* CdSn2I4Br2 (C2/m): r2SCAN+rVV10 (remark: doubtful: the cell and its end members may not have kept one structure) ΔH_mix relative to CdSn2I6 (C2/m) and CdSn2Br6 (C2/m) 10.73 meV atom⁻¹